We ran r2SCAN on HSE06 geometries on a substitutional magnesium impurity at the hafnium site paired with a substitutional tungsten impurity at the hafnium site in monoclinic HfO2 (charge +1, spin 1/2, about C1 symmetry, nucleus: Hf with 7 O at 2.04 to 2.24 Å, 2.24 Å from the atom with the most spin) (remark: this charge is never the stable one; the isotropic part lacks core polarization) and found that its isotropic hyperfine coupling constant of ¹⁷⁷Hf is -14.7 MHz and its dipolar ¹⁷⁷Hf hyperfine coupling constant T (A∥ = a_iso + 2T) is -0.61 MHz.